{"formula": "PtSi", "sg": "Pnma, No. 62", "case": "MnP-type structure, axes b < a < c, in shear on (010) along [001], other stresses relaxed", "xc": "RPBE", "remark": "the same calculation in r2SCAN missed its lab check; in r2SCAN the structure is unstable, or nearly so, even before it's strained; earlier instabilities weren't tested", "τ_ideal (true shear stress, first peak) [GPa]": 8.39}
{"formula": "a C dangling bond (backed by three Si) with Al in place of the C near the interface of SiO2 on the polar faces of 4H-SiC", "case": "0.9 Å into the 4H-SiC from interface 2, the C face, (000-1), of 4H-SiC against SiO2", "xc": "r²SCAN", "remark": "one site in one model; includes a wider rearrangement of the stack; its depth differs with its charge; the same calculation in HSE06 missed its lab check", "(+4/+2) charge transition level above the VBM of 4H-SiC [eV]": 0.18, "(+2/+1) charge transition level above the VBM of 4H-SiC [eV]": 1.05, "(+1/0) charge transition level above the VBM of 4H-SiC [eV]": 1.30}
{"formula": "ferroelectric orthorhombic HfO2", "case": "H interstitial complexed with a Sc-for-Hf substitution, charge -2, C1 symmetry, local vibrational mode: the highest of 3", "xc": "PBEsol at r2SCAN's lattice", "wave number within the harmonic approximation [cm^-1]": 1508}
{"formula": "hydroxylated rutile SnO2(110), with 4.7 terminal OH and 4.7 bridging OH per nm², after replacing 0.8 OH per nm² by Br", "case": "reaction OH(surface) + 1/2 Br2(g) → Br(surface) + 1/2 O2(g) + 1/2 H2(g), 1.29 nm² cell", "xc": "rev-vdW-DF2//r2SCAN+rVV10", "remark": "not checked against measurements; sensitive to the slab's thickness", "mean energy change of the reaction on going from zero to this coverage [eV]": 1.52}
{"formula": "amorphous InGaZnO_x (In/Ga/Zn molar ratio 2/1/3)", "case": "In atom (with a share of the trapped electrons; neighbours O at 2.16, 2.19, 2.25 and 2.35 Å; nearest metal Zn at 2.81 Å; 1.76 Å from the defect) at an O vacancy (charge 0; the missing O was bonded to 2 In and 2 Zn; nearest metals Zn at 1.4 Å, In at 1.8 Å, Zn at 1.9 Å, In at 2.5 Å and In at 3.5 Å)", "xc": "HSE06 ΔSCF on r2SCAN geometries", "remark": "not checked against measurements; a learned potential made the glass", "ΔBE(In 3d) relative to the In mean in the defect-free film [eV]": -0.01}
{"formula": "diamond-cubic Ge", "sg": "Fd-3m", "case": "interstitial Mn, at the measured lattice, charge +2, spin 5/2, about Td symmetry, nucleus: Ge with 4 Ge at 2.44 to 2.45 Å, 4.71 Å from the atom with the most spin, mean of 12 alike", "xc": "r2SCAN on HSE06 geometries", "net unpaired spin inside the atomic Voronoi polyhedron [electrons]": 0.007}
{"formula": "elementary step HCHO* → HCO* + H* on F-covered Rh(111) with 11.9 preadsorbed F atoms per nm²", "case": "1.01 nm² cell", "xc": "rev-vdW-DF2", "remark": "this method missed its lab check on clean surfaces' barriers; the barrier may be too high, as the path starts above the reactants' lowest state; any barrier to entering the layer is left out; only an estimate, as no saddle converged", "E_TS relative to the gas-phase reactant [eV]": 0.17}
{"formula": "amorphous Ga-Zn oxide (Ga:Zn = 1:2)", "case": "O atom (bonded to 3 Ga and 1 Zn; to 3 Ga without the defect; 2.90 Å from the defect) at an O vacancy holding one H (charge +1; as H on metal; the missing O was bonded to 1 Ga and 2 Zn; nearest metals Ga at 1.7 Å, Zn at 2.0 Å, Zn at 2.1 Å, Ga at 3.0 Å and Zn at 3.4 Å)", "xc": "HSE06 on r2SCAN geometries", "remark": "such values missed their lab check; a learned potential made the glass", "nuclear quadrupole coupling constant C_Q of ¹⁷O [MHz]": 2.67}
{"formula": "indium gallium oxide (amorphous, 1 In per 5 Ga)", "case": "O atom (bonded to 1 In and 2 Ga; 2.55 Å from the defect) at an O vacancy with one H 2.2 Å away (charge -1; as H on metal; the missing O was bonded to 3 Ga; the metals nearest to the vacant site are Ga at 1.5 Å, Ga at 1.6 Å, Ga at 2.2 Å, In at 3.2 Å and Ga at 3.4 Å)", "xc": "r²SCAN", "remark": "such values missed their lab check; a learned potential made the glass; metals trap two of the electrons, and in HSE06 such forms are almost never as stable as charge +1", "nuclear quadrupole coupling constant C_Q of ¹⁷O [MHz]": 4.81, "asymmetry η_Q of the quadrupole coupling tensor": 0.06}
{"formula": "amorphous InGaZnO_x (In/Ga/Zn molar ratio 2/1/2)", "case": "In atom (bonded to 5 O; 3.23 Å from the defect) at interstitial H (charge -1; as H on metal; nearest metals Zn at 1.7 Å, Zn at 1.7 Å, In at 3.2 Å, In at 3.2 Å and Zn at 3.5 Å)", "xc": "LAK on r2SCAN geometries", "remark": "such values missed their lab check, which had only other elements; a learned potential made the glass; usually not the lowest form at this charge", "¹¹⁵In NMR quadrupolar coupling parameter C_Q [MHz]": -209}
{"formula": "wurtzite AlN", "sg": "P63mc", "case": "B on Al's site next to Mg on Al's site, charge 0, spin 1/2, about Cs symmetry, nucleus: Mg with 4 N at 2.02 to 2.12 Å, part of the defect, 3.08 Å from the atom with the most spin", "xc": "HSE06", "remark": "the isotropic part lacks core polarization", "principal value of A(²⁵Mg) with the lowest magnitude [MHz]": 0.07, "²⁵Mg HFC principal component A_ii (middle in magnitude) [MHz]": 0.16, "magnesium-25 hyperfine interaction along the principal axis of strongest coupling [MHz]": -0.23}
{"formula": "aqueous cleavage of the Si-O bond of Si(OSi(OH)3)F2-OSi(OH)3 (a cluster model of SiO2) by water (helped by H3PO4)", "case": "3 further explicit waters, etchant at 1 mol/L, associative path", "xc": "ωB97M-V/C-PCM//B3LYP-D4", "remark": "this method missed its lab check", "Gibbs free energy of the fourth transition state (Si-O bond cleavage) relative to the separated reactants at 25 °C [kJ mol⁻¹]": 43.2, "G(product complex) − G(separated reactants) at 25 °C [kJ mol⁻¹]": 27.2}
{"formula": "gaseous OsF", "case": "name: osmium monofluoride", "xc": "binary-encounter-Bethe (BEB) theory on G0W0 levels//ωB97X-D3(BJ)", "remark": "not checked against measurements", "electron collisional ionisation rate coefficient in a Maxwellian plasma with kT_e = 2 eV [m³/s]": 5.8e-16, "electron collisional ionisation rate coefficient in a Maxwellian plasma with kT_e = 3 eV [m³/s]": 3.4e-15, "electron collisional ionisation rate coefficient in a Maxwellian plasma with kT_e = 5 eV [m³/s]": 1.7e-14, "electron collisional ionisation rate coefficient in a Maxwellian plasma with kT_e = 10 eV [m³/s]": 6.9e-14}
{"formula": "glassy SiO_x at x = 1.75 (Si40O70 structural model)", "case": "reaction Si-O + HBr → Si-Br + H-O of one molecule with one Si-O bond, at one 1.65 Å bond picked for a low transition state, with the attacked Si bonded to 3 O and 1 Si, and the leaving O to 2 Si at an angle of 135° to the bond, with the molecule beside it, before it reacts", "xc": "r2SCAN+rVV10", "remark": "the glass is a bond-switching model", "Bader effective charge of the Si being attacked [e]": 2.46, "Bader charge of the leaving oxygen [e]": -1.64, "Bader charge on the Br atom of the molecule [e]": -0.23, "partial charge (Bader) on the transferred H [e]": 0.24}
{"formula": "beta-PbF2 (111)", "case": "reaction Pb(py)* + pyridine(g) → Pb(py)2* (py = pyridine) at a top Pb atom (originally bonded to 7 F), 1.35 nm² cell", "xc": "RPBE//r2SCAN+rVV10", "remark": "not checked against measurements; a state may be metastable; crowded by its periodic images", "reaction energy of ligand uptake [eV]": 1.34}
{"formula": "clean (111) surface of aluminum", "case": "etch step CF4(g) → CF2 (on 1 Al) + 2 F (each on 1 Al) (CF4 breaking its C-F bond), 1.10 nm² cell", "xc": "transition-state theory on RPBE//r2SCAN+rVV10", "remark": "not checked against measurements", "log10 of the rate per empty site in s⁻¹ for gas-phase reactant at 1 Torr crossing the barrier at 25 °C": -18.8, "log10 of the rate per empty site in s⁻¹ for gas-phase reactant at 1 Torr crossing the barrier at 250 °C": -9.1, "log10 of the rate per empty site in s⁻¹ for gas-phase reactant at 1 Torr crossing the barrier at 600 °C": -3.7}
{"formula": "a-InGaZnO4 model prepared by cooling at 3 K/ps", "case": "O atom (bonded to 2 In, 1 Ga and 1 Zn; 2.69 Å from the defect) at an O vacancy with one H 2.3 Å away (charge -1; as H on metal; the missing O was bonded to 2 In and 1 Ga; the metals nearest to the vacant site are Ga at 1.4 Å, In at 1.8 Å, In at 2.2 Å, Ga at 3.3 Å and Zn at 3.5 Å)", "xc": "LAK on r2SCAN geometries", "remark": "such values missed their lab check; a learned potential made the glass; metals trap two of the electrons, and in HSE06 such forms are almost never as stable as charge +1", "nuclear quadrupole coupling constant C_Q of ¹⁷O [MHz]": -2.18}
{"formula": "the reaction SiFI2* → SiI2* + F* on Ni/Si-terminated NiSi(010) (axes b < a < c)", "xc": "harmonic transition-state theory on r2SCAN+rVV10//rev-vdW-DF2", "remark": "the same calculation in rev-vdW-DF2 missed its lab check on barriers; further bonds break past the saddle", "log10 of the forward rate constant in s⁻¹ at 200 °C": 5.8, "log10 of the forward rate constant in s⁻¹ at 300 °C": 7.0, "log10 of the forward rate constant in s⁻¹ at 400 °C": 7.8, "log10 of the reverse rate coefficient in s⁻¹ per surface site at 300 °C, for unit coverages of the reacting species": -0.8}
{"formula": "bixbyite In2O3", "case": "Mn-for-In substitution, on the In site with 6 O neighbours at a mean 2.18 Å, net spin 3 μB at charge +1 and 4 μB at charge 0, in a metastable form at charge 0", "xc": "HISS", "mass-weighted structural difference ΔQ = (Σ m_i ΔR_i²)^½ between charge states +1 and 0 [amu^½ Å]": 2.68, "largest atomic displacement between the +1 and 0 charge states [Å]": 0.32}
{"formula": "gallium zinc oxide (amorphous, 1 Ga per 1 Zn)", "case": "Zn atom (bonded to 4 O; 2.22 Å from the defect) at interstitial H (charge -1; as a hydroxyl; nearest metals Zn at 2.2 Å, Zn at 2.4 Å, Ga at 2.5 Å, Ga at 3.0 Å and Ga at 3.0 Å)", "xc": "HSE06 on r2SCAN geometries", "remark": "such values missed their lab check; a learned potential made the glass; metals trap two of the electrons; includes a lasting rearrangement of the glass", "⁶⁷Zn quadrupole coupling constant (C_Q) [MHz]": 38.7}
{"formula": "SiH3Cl adsorbed on the Co/Si-terminated (100) surface of CoSi at an acetylacetonate precoverage of 2.6 nm⁻²", "case": "1.56 nm² cell, acac: acetylacetonate", "xc": "optB88-vdW//rev-vdW-DF2", "remark": "the same calculation in rev-vdW-DF2 missed its lab check on clean surfaces", "E_ad (negative = bound) [eV]": -0.57}
{"formula": "borophosphosilicate glass with a 3:2:14 molar ratio of boron to phosphorus to silicon (model composition Si28B6P4O75)", "case": "reaction Si-O + CH3OH → Si-OCH3 + H-O of one molecule with one Si-O bond, at one 1.6 Å bond picked as typical, with the attacked Si bonded to 4 O, and the leaving O to 2 Si at an angle of 138° to the bond, in the product", "xc": "r2SCAN+rVV10", "remark": "the glass is a bond-switching model", "distance between the attacked Si and the leaving O [Å]": 3.41, "distance between the attacked Si and the O of the molecule [Å]": 1.62, "distance of the transferred hydrogen atom from the molecule's oxygen atom [Å]": 2.94, "d(O_leaving–H_transferred) [Å]": 0.98}
{"formula": "gaseous BH(OH)", "case": "name: hydrido(hydroxo)boron", "xc": "binary-encounter-Bethe (BEB) theory on G0W0 levels//ωB97X-D3(BJ)", "remark": "this method missed its lab check", "maximum total electron ionization cross section σ_max [Å²]": 4.35}
{"formula": "first transition state (TS1) in the aqueous reaction of F⁻ with SiH2(GeH3)-GeH3 (SiGe model cluster, Si-Ge scission)", "case": "1 further explicit water, etchant at 1 mol/L, associative path; at this point: Si-F forms", "xc": "B3LYP-D4/C-PCM", "Si-Ge bond distance (bond to the leaving group) [Å]": 2.382, "modulus of the imaginary frequency ω_i [cm^-1]": 90, "silicon–fluorine separation along the forming bond [Å]": 2.399, "attack angle relative to the bond to the leaving group [°]": 77}